DFT results

1. Nb3S4(10-10) on a TiS3(10-1) substrate: r2SCAN+rVV10 with HSE06 band edges (remark: this method failed a lab check: a barrier's change between two metals on one substrate) electron barrier 0.21 eV, hole barrier 0.88 eV
2. RuGa/ZnTe(110) contact: r2SCAN with HSE06 band edges (remark: this method failed its lab check) electron barrier 1.14 eV, hole barrier 0.82 eV
3. AuGa2/Ga2AsP(001) contact: r2SCAN with HSE06 band edges (remark: this method failed a lab check: a barrier's change between two contacts on one III–V crystal; this method failed a lab check: a barrier's change between two nitrides or other such compounds on Si or Ge) electron barrier 1.38 eV, hole barrier 0.43 eV
4. CoSi2/Si(001) contact with a half-occupied Co interface layer and B dopant atoms on interfacial Si sites, areal density 1.69 × 10¹⁴ cm⁻²: r2SCAN (remark: another sort of site lies lower; the Fermi level reaches a band edge; an idealized interface; this method failed its lab check) electron barrier 0.80 eV, hole barrier -0.02 eV
5. ZrTe5(010) on an InSe(0001) (P63/mmc) substrate: r2SCAN+rVV10 with HSE06 band edges (remark: this method failed a lab check: a barrier's change between two metals on one substrate) electron barrier 0.10 eV, hole barrier 1.02 eV
6. NbN/6H-SiC(0001) contact: r2SCAN with HSE06 band edges (remark: this method failed its lab check) electron barrier 1.24 eV, hole barrier 1.67 eV
7. Pd(001) on SrO(001) (rock salt structure): r2SCAN+rVV10 with HSE06 band edges electron barrier 2.66 eV
8. ZrN(100) on a RuSi(100) substrate: r2SCAN+rVV10 with HSE06 band edges (remark: this method failed a lab check: a barrier's change between two metals on one substrate) electron barrier 0.44 eV, hole barrier 0.26 eV
9. Rh2Sn/3C-SiC(100) contact: r2SCAN with HSE06 band edges (remark: this method failed its lab check) electron barrier 0.85 eV, hole barrier 1.37 eV
10. WN on Ge(001): r2SCAN with HSE06 band edges (remark: this method failed its lab check) electron barrier 0.55 eV, hole barrier 0.10 eV
11. Ru(10-11) on a SrTa4O11(10-12) substrate: r2SCAN+rVV10 with HSE06 band edges (remark: this method failed a lab check: a barrier's change between two metals on one substrate) electron barrier 1.59 eV, hole barrier 3.32 eV
12. ScAs/Ge(111) contact: r2SCAN with HSE06 band edges (remark: this method failed its lab check) electron barrier 0.08 eV, hole barrier 0.57 eV